According to DFT-r2SCAN, Cs2PtF4Cl2 (100) (No. 139) (film 13.9 angstroms in thickness) has a surface energy per unit area of 0.18 J/m2.
According to DFT-HSE06, TiCoSi4 (11-20) (No. 166) (film 5.4 angstroms in thickness) (remark: doubtful: it includes the strain energy of another functional's geometry) has a surface energy per unit area of 1.94 J/m2.
At the r2SCAN+D3(BJ)-ATM level, Hf4PdCu (110) (No. 123) (film 11.2 angstroms in thickness) shows a surface energy per unit area of 2.18 J/m2.
According to PET-OMat-S (machine-learned potential), Ni5Si (010) (No. 65) (film 10.2 angstroms in thickness) has a surface energy per unit area of 2.37 J/m2.
According to DFT-PBEsol, Ca2CuO2Cl2 (100) (No. 139) (film 7.6 angstroms in thickness) has a surface energy per unit area of 0.77 J/m2.
At the DFT-PBEsol level, Ho2SbO2 (100) (No. 139) (film 3.8 angstroms in thickness) shows a surface energy per unit area of 0.86 J/m2.
At the DFT-r2SCAN level, Ti2VSi3 (010) (No. 38) (film 5.6 angstroms in thickness) (remark: doubtful: it includes the strain energy of another functional's geometry) shows a surface energy per unit area of 2.18 J/m2.
According to WC, Mn2AuC (11-20) (No. 166) (film 8.6 angstroms in thickness) (remark: doubtful: it includes the strain energy of another functional's geometry) has a surface energy per unit area of 2.37 J/m2.
At the DFT-r2SCAN level, eta-AuSn4 (010) (No. 68) (film 5.9 angstroms in thickness) shows a surface energy per unit area of 0.37 J/m2.
According to DFT-PBEsol, a (100)-oriented surface of gersdorffite-Pca21 (NiAsS) (film 5.6 angstroms in thickness) has a surface energy per unit area of 0.64 J/m2.
At the DFT-HSE06 level, Heusler HfPd2Sn (110) (No. 225) (film 4.6 angstroms in thickness) (remark: doubtful: it includes the strain energy of another functional's geometry) shows a surface energy per unit area of 1.37 J/m2.
At the r2SCAN+rVV10 level, the (010) surface of Cu2HgIn2S5 (Cm) (7.9 Å film) shows a surface energy per unit area of 0.60 J/m2.
According to DFT-r2SCAN, YRu2GeSi (100) (No. 107) (film 4.2 angstroms in thickness) has a surface energy per unit area of 2.16 J/m2.
At the PET-MAD-S 1.6 (machine-learned potential) level, the (100) surface of Cu5Ge (Cmmm) (5.5 Å film) shows a surface energy per unit area of 1.47 J/m2.
At the DFT (LDA) level, ordered Cd0.5Hg0.5S0.25Se0.75 (11-20) (No. 156) (film 8.6 angstroms in thickness) (remark: doubtful: it includes the strain energy of another functional's geometry) shows a surface energy per unit area of 0.36 J/m2.
According to DFT-r2SCAN, Pd7CuP2 (100) (No. 139) (film 7.8 angstroms in thickness) has a surface energy per unit area of 1.31 J/m2.
At the DFT-PBEsol level, Ti4GaGeN2 (11-20) (No. 187) (film 7.5 angstroms in thickness) shows a surface energy per unit area of 2.26 J/m2.
At the HSE12s level, the (100) surface of LaPdGeP (P4/nmm) (10.4 Å film) (remark: doubtful: it includes the strain energy of another functional's geometry) shows a surface energy per unit area of 1.19 J/m2.
At the PET-MAD-S 1.6 (machine-learned potential) level, CaMgAuAl (100) (No. 12) (film 10.3 angstroms in thickness) shows a surface energy per unit area of 0.76 J/m2.
At the DFT-PBEsol level, NiSeS (001) (No. 198) (film 11.3 angstroms in thickness) shows a surface energy per unit area of 0.38 J/m2.
According to DFT-PBEsol, LaScAl2 (110) (No. 123) (film 10.0 angstroms in thickness) has a surface energy per unit area of 1.10 J/m2.
At the r2SCAN+D3(BJ) level, the (010) surface of Sr6GeN2 (C2/m) (10.5 Å film) shows a surface energy per unit area of 0.54 J/m2.
According to DFT-r2SCAN, BaCaBiBr (10-11) (No. 166) (film 4.5 angstroms in thickness) has a surface energy per unit area of 0.39 J/m2.
At the DFT-HSE06 level, ordered Mg0.5Cd0.25Zn0.25O (010) (No. 8) (film 6.7 angstroms in thickness) shows a surface energy per unit area of 1.07 J/m2.
At the WC level, Pb2O3 (001) (No. 62) (film 11.7 angstroms in thickness) (remark: doubtful: it includes the strain energy of another functional's geometry) shows a surface energy per unit area of 0.85 J/m2.
At the DFT-PBEsol level, the (100) surface of Mg2Zn3Se5 (I-4m2) (4.1 Å film) shows a surface energy per unit area of 0.37 J/m2.
According to r2SCAN+SOC, Sc4SbTe3 (100) (No. 139) (film 8.7 angstroms in thickness) (remark: doubtful: it includes the strain energy of another functional's geometry) has a surface energy per unit area of 0.42 J/m2.
At the DFT-r2SCAN level, Ti4Rh5Al (110) (No. 123) (film 8.2 angstroms in thickness) shows a surface energy per unit area of 2.10 J/m2.
At the SG4 level, Pd8Al2Sb (110) (No. 12) (film 11.6 angstroms in thickness) (remark: doubtful: it includes the strain energy of another functional's geometry) shows a surface energy per unit area of 1.74 J/m2.
At the WC level, Ti2PtSi2 (100) (No. 127) (film 9.3 angstroms in thickness) (remark: doubtful: it includes the strain energy of another functional's geometry) shows a surface energy per unit area of 2.31 J/m2.
At the DFT-r2SCAN level, Zr2IrPtSi2 (100) (No. 31) (film 3.9 angstroms in thickness) shows a surface energy per unit area of 2.33 J/m2.
According to DFT-PBEsol, SrMg2PtIn (100) (No. 107) (film 6.6 angstroms in thickness) has a surface energy per unit area of 0.86 J/m2.